Relaxed structures from a DFT study of Na on Zn's site at the Te core of the 30° Shockley partial in ZnTe (F-43m)

They can include metastable forms and reference structures, such as a clean host or a free molecule. Learned potentials proposed many of the starting structures, and made any amorphous part.

The defect in the dipole's cell (NaTe288Zn287, charge +3), relaxed in r2SCAN:
576
Lattice="23.1802 -21.2111 1.0321 21.8721 21.2111 -1.1864 0 0 17.2967" pbc="T T T"
Te 11.881 10.145 -0.533
Zn 29.376 11.015 -0.549
Te 29.369 13.642 -0.524
Te 16.942 6.602 -0.364
Zn 26.927 7.501 -0.415
Te 19.408 10.13 -0.374
Te 26.895 10.136 -0.443
Zn 14.392 11.014 -0.433
Zn 21.902 11.007 -0.378
Te 14.411 13.678 -0.433
Te 21.896 13.657 -0.361
Zn 16.923 14.547 -0.364
Zn 24.384 14.535 -0.402
Zn 24.525 3.968 -0.255
Te 24.453 6.608 -0.344
Zn 19.44 7.478 -0.335
Te 24.396 17.184 -0.331
Zn 19.492 18.104 -0.275
Te 22.053 3.075 -0.223
Zn 22.225 0.435 -0.061
Zn 29.675 0.503 -0.064
Te 27.245 -0.456 -0.044
Te 19.746 -0.446 -0.044
Zn 14.834 0.412 -0.024
Te 24.939 -3.979 0.128
Zn 19.896 -3.088 0.104
Te 17.408 -3.97 0.15
Zn 27.433 -3.107 0.163
Te 12.474 -0.639 0.187
Te 30.055 -7.497 0.311
Te 32.578 -3.912 0.289
Zn 12.536 -3.216 0.336
Zn 32.56 -6.603 0.393
Zn 10.021 -6.828 0.515
Te 10.078 -4.217 0.551
Te 40.16 -4.006 0.739
Zn 35.115 -3.134 0.653
Zn 4.997 -3.137 0.778
Te 35.36 -0.445 0.938
Te 42.84 -0.449 0.891
Zn 40.369 0.46 0.948
Te 4.96 -0.473 0.965
Zn 2.549 0.51 1.041
Te 40.559 3.103 1.17
Zn 5.517 3.975 1.304
Zn 35.693 4.101 1.318
Te 35.679 6.712 1.381
Zn 33.168 0.733 1.54
Te 10.728 3 1.646
Te 33.186 3.291 1.591
Zn 8.102 7.482 1.582
Zn 30.657 7.564 1.6
Te 30.649 10.186 1.601
Zn 28.111 14.508 1.648
Te 13.163 6.592 1.708
Te 28.196 6.64 1.742
Te 15.649 10.13 1.738
Zn 25.641 11.007 1.727
Te 25.627 13.651 1.746
Zn 13.232 3.937 1.78
Zn 28.234 4.009 1.824
Te 20.706 6.606 1.836
Zn 15.671 7.474 1.783
Zn 23.193 7.486 1.816
Te 23.155 10.131 1.782
Zn 18.153 11.006 1.784
Te 18.162 13.662 1.798
Zn 20.661 14.545 1.809
Te 18.296 3.079 1.908
Te 25.789 3.081 1.915
Zn 20.784 3.962 1.923
Te 20.705 17.198 1.882
Zn 23.197 18.098 1.854
Te 8.747 -0.684 2.093
Te 23.505 -0.455 2.112
Te 30.971 -0.44 2.125
Zn 18.521 0.443 2.127
Zn 25.971 0.444 2.094
Te 16.054 -0.454 2.18
Zn 11.214 0.425 2.158
Te 26.147 -18.09 2.294
Zn 21.189 -17.201 2.304
Te 21.17 -3.975 2.271
Zn 16.189 -3.091 2.327
Zn 23.66 -3.1 2.271
Te 21.254 -14.56 2.384
Te 28.76 -14.59 2.443
Zn 23.759 -13.679 2.376
Te 23.777 -11.03 2.399
Zn 26.282 -10.161 2.43
Zn 18.783 -10.135 2.421
Te 18.747 -7.495 2.393
Te 26.27 -7.505 2.392
Zn 21.242 -6.619 2.36
Te 28.732 -3.971 2.352
Zn 31.239 -3.117 2.4
Zn 16.308 -13.642 2.462
Te 16.287 -11.012 2.489
Zn 13.761 -6.686 2.528
Zn 28.772 -6.636 2.453
Te 13.733 -4.058 2.501
Te 31.301 -11.064 2.559
Zn 33.806 -10.176 2.643
Te 33.818 -7.5 2.58
Zn 8.745 -3.326 2.629
Zn 11.278 -10.179 2.664
Te 11.263 -7.55 2.703
Zn 36.337 -6.66 2.755
Te 36.388 -3.99 2.817
Te 6.242 -4.058 2.892
Zn 38.92 -3.119 2.904
Zn 6.393 0.472 2.977
Te 39.093 -0.456 3.091
Zn 36.661 0.514 3.12
Zn 44.036 0.467 3.098
Te 1.445 -0.456 3.214
Zn 39.355 4.023 3.345
Te 6.822 3.045 3.459
Te 36.851 3.135 3.456
Zn 34.434 7.553 3.571
Zn 9.399 3.859 3.737
Te 31.929 6.724 3.745
Zn 31.89 4.12 3.774
Te 9.375 6.534 3.753
Te 11.878 10.125 3.79
Zn 29.389 11.042 3.774
Te 29.372 13.68 3.8
Zn 11.885 7.454 3.852
Zn 26.934 7.513 3.908
Te 26.907 10.151 3.88
Zn 14.387 11.002 3.891
Zn 21.905 11.014 3.946
Te 14.405 13.667 3.891
Zn 24.401 14.551 3.92
Te 14.512 3.065 3.997
Te 29.494 3.118 3.992
Te 16.94 6.6 3.962
Te 24.46 6.616 3.979
Zn 19.44 7.481 3.99
Te 19.41 10.132 3.95
Te 21.909 13.666 3.962
Zn 16.915 14.538 3.96
Te 24.447 17.206 3.989
Te 22.062 3.08 4.097
Zn 17.023 3.95 4.053
Zn 24.532 3.976 4.067
Zn 19.475 18.093 4.053
Te 19.798 -0.454 4.28
Te 27.242 -0.455 4.279
Zn 14.723 0.435 4.288
Zn 22.264 0.442 4.264
Zn 29.673 0.501 4.26
Te 24.937 -3.979 4.45
Zn 19.928 -3.096 4.433
Te 12.207 -0.483 4.447
Te 22.404 -18.102 4.464
Zn 24.913 -17.2 4.463
Te 24.994 -14.558 4.544
Te 22.499 -7.499 4.528
Zn 24.998 -6.631 4.541
Te 17.447 -3.987 4.482
Zn 27.43 -3.105 4.485
Te 17.521 -14.552 4.611
Zn 20.02 -13.665 4.553
Zn 27.507 -13.689 4.594
Te 20.023 -11.023 4.579
Te 27.538 -11.036 4.605
Zn 22.523 -10.145 4.558
Te 30.054 -7.495 4.635
Zn 17.508 -6.628 4.564
Te 32.579 -3.912 4.613
Zn 12.44 -3.125 4.602
Zn 15.049 -10.167 4.674
Zn 30.048 -10.164 4.699
Te 15.026 -7.537 4.669
Zn 32.559 -6.603 4.716
Te 12.552 -11.038 4.791
Zn 9.976 -6.632 4.848
Te 9.935 -3.959 4.879
Zn 35.116 -3.133 4.976
Te 40.147 -4.014 5.064
Zn 5.071 -3.134 5.097
Te 5.309 -0.472 5.217
Te 42.788 -0.46 5.23
Te 35.367 -0.445 5.262
Zn 2.793 0.461 5.326
Zn 40.332 0.465 5.279
Te 40.549 3.105 5.496
Zn 5.534 3.969 5.614
Zn 35.695 4.1 5.65
Te 35.68 6.711 5.72
Zn 33.173 0.731 5.867
Te 33.187 3.29 5.918
Zn 8.114 7.461 5.884
Zn 30.658 7.57 5.92
Te 30.652 10.193 5.92
Te 10.691 3.001 6.021
Te 13.158 6.581 6.042
Zn 25.644 11.01 6.05
Zn 28.114 14.504 5.984
Zn 13.226 3.925 6.133
Zn 28.235 4.013 6.148
Te 28.198 6.644 6.066
Zn 15.67 7.469 6.111
Zn 23.197 7.49 6.138
Te 15.648 10.127 6.063
Te 23.158 10.134 6.104
Zn 18.153 11.007 6.108
Te 18.165 13.663 6.12
Te 25.628 13.653 6.072
Zn 20.665 14.548 6.129
Te 18.313 3.082 6.233
Te 25.791 3.084 6.239
Zn 20.8 3.965 6.246
Te 20.711 6.609 6.158
Te 20.715 17.201 6.198
Zn 23.208 18.107 6.164
Te 16.058 -0.459 6.42
Te 23.515 -0.454 6.445
Te 30.973 -0.438 6.45
Zn 18.53 0.445 6.405
Zn 25.979 0.447 6.424
Te 26.186 -18.112 6.606
Zn 21.178 -17.197 6.633
Te 21.181 -3.977 6.606
Zn 16.188 -3.1 6.627
Zn 23.669 -3.099 6.6
Te 21.246 -14.556 6.71
Zn 23.747 -13.667 6.703
Te 23.771 -11.022 6.724
Te 18.755 -7.499 6.728
Te 26.268 -7.5 6.716
Zn 21.249 -6.622 6.69
Te 13.71 -4.015 6.738
Te 28.731 -3.965 6.674
Zn 31.238 -3.115 6.722
Zn 11.091 0.458 6.656
Te 28.769 -14.594 6.751
Zn 16.312 -13.651 6.793
Te 16.295 -11.022 6.828
Zn 26.277 -10.155 6.756
Zn 18.789 -10.139 6.751
Zn 13.76 -6.657 6.818
Zn 28.768 -6.628 6.773
Te 31.304 -11.079 6.871
Te 33.817 -7.503 6.901
Zn 11.282 -10.178 6.951
Zn 33.805 -10.179 6.962
Te 11.27 -7.546 6.952
Zn 36.336 -6.663 7.078
Te 36.386 -3.991 7.142
Zn 8.72 -3.288 7.154
Zn 38.919 -3.122 7.232
Te 6.23 -4.063 7.253
Te 39.09 -0.46 7.43
Zn 44.066 0.466 7.375
Te 1.489 -0.446 7.457
Zn 6.292 0.516 7.487
Zn 36.66 0.51 7.452
Te 8.693 -0.635 7.726
Zn 39.356 4.02 7.676
Te 6.794 3.093 7.804
Te 36.854 3.129 7.784
Zn 34.427 7.589 7.898
Zn 9.388 3.9 8.113
Zn 31.892 4.129 8.098
Te 9.368 6.566 8.077
Te 31.929 6.735 8.069
Te 11.88 10.138 8.111
Zn 29.383 11.028 8.099
Te 29.381 13.659 8.124
Zn 11.884 7.469 8.181
Zn 26.933 7.51 8.233
Te 26.902 10.147 8.205
Zn 14.392 11.009 8.215
Te 14.411 13.674 8.213
Zn 24.393 14.542 8.245
Te 14.553 3.083 8.324
Te 29.497 3.123 8.317
Te 16.955 6.617 8.287
Te 24.459 6.615 8.303
Zn 19.453 7.49 8.313
Te 19.415 10.138 8.274
Zn 21.909 11.015 8.27
Te 21.904 13.664 8.286
Zn 16.923 14.545 8.283
Te 24.41 17.192 8.314
Te 22.062 3.08 8.424
Zn 17.051 3.973 8.377
Zn 24.532 3.975 8.393
Zn 19.494 18.103 8.374
Te 27.246 -0.453 8.607
Te 19.771 -0.446 8.593
Zn 22.246 0.44 8.584
Zn 14.916 0.467 8.588
Zn 29.676 0.505 8.586
Te 12.481 -0.507 8.657
Te 22.413 -18.103 8.778
Zn 24.923 -17.204 8.768
Te 17.428 -3.977 8.799
Te 24.942 -3.977 8.78
Zn 19.914 -3.089 8.752
Zn 27.435 -3.104 8.813
Te 17.525 -14.556 8.942
Te 24.996 -14.561 8.856
Zn 20.022 -13.666 8.884
Zn 27.51 -13.696 8.907
Te 20.028 -11.024 8.909
Te 27.538 -11.039 8.922
Zn 22.527 -10.145 8.889
Te 22.504 -7.499 8.858
Zn 17.497 -6.619 8.885
Zn 25.002 -6.629 8.869
Te 32.576 -3.911 8.936
Zn 12.506 -3.157 8.916
Zn 30.044 -10.155 9.002
Zn 15.036 -10.145 8.992
Te 15.005 -7.51 8.977
Te 30.052 -7.489 8.95
Zn 32.559 -6.601 9.036
Te 12.531 -10.994 9.12
Zn 10.033 -6.808 9.16
Te 10.076 -4.184 9.174
Zn 35.114 -3.133 9.3
Te 40.161 -4.007 9.387
Zn 5.011 -3.133 9.428
Te 42.842 -0.451 9.545
Te 5.039 -0.463 9.569
Te 35.358 -0.445 9.588
Zn 40.371 0.46 9.599
Zn 2.605 0.504 9.67
Te 40.561 3.102 9.82
Zn 5.517 3.986 9.96
Zn 35.693 4.102 9.969
Te 35.68 6.713 10.033
Zn 33.167 0.735 10.191
Te 33.186 3.293 10.241
Zn 8.092 7.522 10.186
Zn 30.659 7.574 10.248
Te 30.653 10.198 10.249
Te 10.75 3.057 10.312
Zn 28.126 14.533 10.298
Te 13.177 6.618 10.362
Te 28.199 6.646 10.391
Zn 15.686 7.491 10.437
Te 15.657 10.145 10.387
Te 23.165 10.142 10.429
Zn 18.161 11.016 10.433
Zn 25.651 11.022 10.376
Te 18.169 13.67 10.446
Te 25.641 13.667 10.393
Zn 13.261 3.97 10.454
Zn 28.235 4.014 10.473
Te 20.717 6.616 10.483
Zn 23.203 7.497 10.464
Zn 20.669 14.551 10.456
Te 20.717 17.204 10.528
Zn 23.211 18.103 10.501
Te 8.822 -0.623 10.565
Te 18.317 3.09 10.565
Te 25.791 3.085 10.565
Zn 20.802 3.972 10.574
Zn 25.971 0.447 10.746
Zn 11.274 0.479 10.742
Te 23.506 -0.452 10.766
Te 16.081 -0.446 10.783
Te 30.97 -0.439 10.775
Zn 18.545 0.453 10.751
Te 26.156 -18.089 10.936
Te 21.172 -3.971 10.926
Zn 23.662 -3.097 10.923
Zn 21.19 -17.201 10.955
Te 21.255 -14.56 11.035
Zn 23.759 -13.678 11.028
Te 18.75 -7.493 11.047
Te 26.271 -7.504 11.042
Zn 21.244 -6.616 11.012
Te 28.733 -3.97 11.001
Zn 16.189 -3.088 10.96
Zn 31.239 -3.116 11.048
Te 28.759 -14.578 11.08
Zn 16.31 -13.641 11.114
Te 16.29 -11.011 11.142
Te 23.778 -11.03 11.051
Zn 26.283 -10.159 11.08
Zn 18.786 -10.133 11.072
Zn 13.756 -6.65 11.147
Zn 28.773 -6.635 11.1
Te 13.719 -4.015 11.083
Te 31.297 -11.034 11.182
Te 33.82 -7.491 11.223
Zn 11.277 -10.151 11.315
Zn 33.808 -10.164 11.284
Zn 8.764 -3.255 11.254
Te 11.26 -7.515 11.356
Zn 36.34 -6.656 11.4
Te 6.269 -4.029 11.538
Te 36.389 -3.986 11.464
Zn 38.922 -3.118 11.552
Zn 6.439 0.513 11.591
Te 39.093 -0.455 11.74
Zn 44.067 0.466 11.738
Te 1.486 -0.452 11.847
Zn 36.662 0.515 11.768
Zn 39.357 4.025 11.995
Te 6.844 3.08 12.095
Te 36.853 3.135 12.105
Zn 34.433 7.563 12.218
Zn 9.401 4.015 12.365
Zn 31.89 4.124 12.423
Te 9.36 6.657 12.356
Te 31.929 6.729 12.393
Te 11.886 10.161 12.434
Zn 29.395 11.057 12.421
Te 29.38 13.698 12.448
Zn 11.893 7.495 12.501
Te 26.913 10.159 12.529
Zn 14.397 11.022 12.539
Te 14.412 13.683 12.538
Te 29.494 3.12 12.641
Te 16.954 6.619 12.612
Te 24.463 6.62 12.628
Zn 19.451 7.492 12.637
Zn 26.937 7.52 12.556
Te 19.418 10.143 12.598
Zn 21.912 11.022 12.593
Te 21.916 13.674 12.61
Zn 16.923 14.548 12.608
Zn 24.408 14.56 12.568
Te 24.458 17.215 12.637
Te 14.532 3.089 12.651
Zn 17.029 3.969 12.704
Zn 24.533 3.979 12.718
Zn 19.483 18.098 12.698
Te 22.064 3.083 12.751
Te 12.311 -0.46 12.927
Te 27.24 -0.456 12.931
Te 19.779 -0.446 12.931
Zn 14.756 0.444 12.887
Zn 22.251 0.443 12.915
Zn 29.671 0.502 12.91
Te 22.413 -18.102 13.111
Zn 24.922 -17.203 13.11
Te 17.431 -3.975 13.128
Te 24.937 -3.978 13.102
Zn 19.914 -3.088 13.079
Zn 27.431 -3.107 13.136
Te 25.002 -14.56 13.191
Zn 20.022 -13.663 13.204
Zn 27.516 -13.689 13.243
Te 20.025 -11.021 13.231
Zn 22.525 -10.144 13.209
Te 22.5 -7.497 13.18
Zn 17.499 -6.615 13.209
Zn 25 -6.63 13.193
Zn 12.454 -3.062 13.203
Te 17.523 -14.55 13.263
Te 27.543 -11.036 13.252
Zn 30.052 -10.161 13.343
Zn 15.044 -10.144 13.316
Te 15.012 -7.511 13.3
Te 30.056 -7.492 13.282
Te 32.58 -3.909 13.261
Te 12.55 -11.026 13.436
Zn 32.562 -6.6 13.363
Zn 9.972 -6.561 13.5
Te 9.928 -3.876 13.535
Zn 35.118 -3.131 13.624
Te 40.153 -4.006 13.711
Zn 5.085 -3.118 13.746
Te 5.361 -0.459 13.855
Te 42.801 -0.456 13.867
Te 35.366 -0.443 13.91
Zn 40.341 0.466 13.922
Zn 2.829 0.459 13.969
Te 40.554 3.106 14.143
Zn 5.544 3.964 14.266
Zn 35.695 4.103 14.296
Te 35.68 6.714 14.364
Zn 33.172 0.733 14.513
Te 10.646 3.247 14.544
Zn 8.118 7.484 14.537
Te 33.187 3.292 14.565
Zn 30.657 7.572 14.568
Te 30.65 10.196 14.567
Zn 28.101 14.488 14.632
Zn 13.181 3.982 14.746
Te 13.18 6.638 14.683
Te 28.197 6.644 14.714
Te 15.66 10.153 14.711
Zn 25.638 11.001 14.699
Te 25.617 13.642 14.722
Zn 28.233 4.012 14.797
Te 20.707 6.606 14.808
Zn 15.684 7.501 14.759
Zn 23.193 7.485 14.788
Te 23.153 10.129 14.753
Zn 18.164 11.02 14.757
Te 18.171 13.674 14.769
Zn 20.671 14.554 14.777
Te 20.718 17.207 14.846
Zn 23.212 18.111 14.811
Te 18.303 3.08 14.885
Te 25.789 3.083 14.89
Zn 20.788 3.962 14.898
Te 23.503 -0.454 15.096
Te 16.021 -0.449 15.079
Te 30.973 -0.439 15.098
Zn 18.494 0.439 15.063
Zn 25.969 0.445 15.073
Zn 23.659 -3.099 15.248
Te 26.194 -18.113 15.252
Zn 21.184 -17.198 15.279
Zn 21.241 -6.617 15.337
Te 21.169 -3.972 15.254
Te 28.733 -3.969 15.324
Zn 16.158 -3.087 15.273
Na 10.931 0.49 15.302
Te 21.252 -14.557 15.358
Te 28.779 -14.595 15.4
Zn 23.755 -13.669 15.351
Zn 16.31 -13.64 15.439
Te 23.777 -11.024 15.373
Zn 26.283 -10.158 15.407
Zn 18.785 -10.131 15.398
Te 18.745 -7.491 15.375
Te 26.271 -7.503 15.366
Zn 28.774 -6.635 15.426
Te 13.682 -3.998 15.374
Zn 31.24 -3.116 15.372
Te 31.305 -11.059 15.523
Te 16.289 -11.01 15.471
Zn 13.751 -6.632 15.457
Zn 11.276 -10.162 15.593
Zn 33.808 -10.167 15.614
Te 11.26 -7.529 15.592
Te 33.82 -7.493 15.551
Zn 36.339 -6.656 15.728
Te 36.389 -3.986 15.79
Te 6.207 -4.088 15.904
Zn 8.69 -3.293 15.861
Zn 38.922 -3.119 15.879
Zn 44.069 0.466 16.016
Te 39.093 -0.457 16.072
Te 1.494 -0.442 16.095
Zn 36.662 0.511 16.098
Zn 6.242 0.487 16.198
Zn 39.357 4.023 16.321
Te 36.854 3.131 16.43
Te 6.783 3.074 16.454
Zn 34.426 7.589 16.541
Te 8.544 -0.712 16.608
Zn 9.375 3.932 16.691
Zn 31.891 4.128 16.745
Te 9.358 6.596 16.745
Te 31.928 6.734 16.716
Zn 11.881 7.475 16.823
Te 14.504 3.049 16.946
Te 29.496 3.122 16.964
Zn 16.998 3.949 17.016
Te 22.416 -18.103 17.426
Zn 24.927 -17.205 17.415
Te 25.004 -14.562 17.504
Zn 20.022 -13.665 17.528
Zn 22.526 -10.145 17.534
Te 22.502 -7.499 17.502
Zn 17.484 -6.612 17.534
Zn 25.001 -6.63 17.516
Te 17.524 -14.552 17.586
Zn 27.522 -13.703 17.558
Te 20.027 -11.023 17.553
Te 27.543 -11.045 17.575
Zn 15.031 -10.135 17.637
Te 14.992 -7.5 17.623
Zn 30.051 -10.167 17.67
Te 12.528 -10.995 17.758
